DFT results

carbon (C) (Fd-3m), Al–vacancy pair, q = -1, S = 1, approximate D_3d symmetry / r2SCAN on HSE06 geometries (remark: such values missed their lab check; not corrected for spin contamination) / spin-spin contribution to the zero-field splitting D 865 MHz / absolute value of the rhombic ZFS parameter E (spin-spin part) 0.00 MHz
zinc-blende silicon carbide, defect pair of a N atom occupying a C lattice site and a Si vacancy, 3C structure, net charge -1, electron spin 1, approximate point group C3v / r2SCAN on HSE06 geometries (remark: such values missed their lab check; not corrected for spin contamination) / spin-spin contribution to the zero-field splitting D 2067 MHz / absolute value of the rhombic ZFS parameter E (spin-spin part) 0.00 MHz